Computed values

Compound, Case, Theory, Remark, Total energy minus that of the polar structure [meV per 5-atom cell]
an α-In2Se3-type monolayer of In2Se3, "at -4% biaxial strain, in a form with sixfold metals and the middle anion moved along a lattice vector, on the polar form's lattice", r²SCAN+rVV10, not checked against measurements, -91.78